| crystal | symmetry | system | method | remark | total magnetic moment per cell [μB] | highest spin magnetic moment among all atomic sites [μB] |
|---|---|---|---|---|---|---|
| W₂S₃Se | P3m1 | neutral W_Se defect, 24 atoms/cell | DFT-LDA | doubtful: the moment doesn't fit the electron count, so bands are partly filled on this k-mesh | 1.701 | 0.918 |